Formula; Space group; Method; Remark; Energy relative to the composition-weighted average of La₃ZnN and La₃MnN in their P4/mmm forms [meV/atom]
tetragonal La₆MnN₂Zn; I4/mmm; HSE06 hybrid DFT; doubtful: the cell and its end members may not have kept one structure; 4.160